Computed values

compound & case & theory & remark & domain wall energy density [mJ/m²] & mean E$_b$ for domain wall motion by one step, wall kept flat [mJ/m²] \\
\hline
180° ferroelectric domain wall lying in the (11$\bar{2}$0) plane of wurtzite Al$_{0.917}$Mg$_{0.042}$Hf$_{0.042}$N & armchair-type inversion domain boundary, one disorder realization with 240 sites & r2SCAN+rVV10 & not checked against measurements & 274 & 289 \\